Calculated properties

[r²SCAN+rVV10] Ru_5 cluster on α-cristobalite SiO2(101) (4.9 NH2/nm²), lowest-energy structure found, unreacted with the surface (remark: this method missed its lab check; may include a change of the surface itself; an atom lies within the surface; includes the cost of raising sunken adatoms to the surface; the surface is metastable, as it has a lower form): energy gain per atom on clustering of isolated adatoms (positive if clustering is favourable) = 1.69 eV, detachment energy of one atom to an isolated adatom = 2.84 eV
[r²SCAN+rVV10] W_3 on F-terminated Si(100)-(2×1), one F per dimer atom, most stable structure found, including reactions with the surface (remark: this method missed its lab check; an atom lies within the surface; it reacts with the surface, and a lower structure may well be missing): energy gain per atom on clustering of isolated adatoms (positive if clustering is favourable) = 1.31 eV, energy per atom relative to the bulk metal = 2.44 eV, cluster binding energy per atom with respect to atoms in vacuum (> 0 if bound) = 5.91 eV
[RPBE] a 4-atom Ru cluster on TiN(111), with a full layer of O in the places of the next N, lowest form found, unreacted with the surface (remark: the same calculation in r2SCAN+rVV10 missed its lab check; an idealized termination): energy gain per atom on clustering of isolated adatoms (positive if clustering is favourable) = 1.07 eV, detachment energy of one atom to an isolated adatom = 2.02 eV, energy per atom relative to the bulk metal = 2.80 eV, cluster binding energy per atom with respect to atoms in vacuum (> 0 if bound) = 3.17 eV